Computed values

At the r²SCAN+U level, NpO6ScY in P-31c, trigonal shows a cell volume per atom of 13.8 Å3/atom.
According to r²SCAN+rVV10, Ba2InSe4 in P-1, triclinic has a cell volume per atom of 31.6 Å3/atom.
At the r²SCAN+rVV10 level, C13H19ClINO in P-1, triclinic shows a cell volume per atom of 10.4 Å3/atom.
According to r2SCAN, IrNi3 in Pmm2, orthorhombic has a cell volume per atom of 11.7 Å3/atom.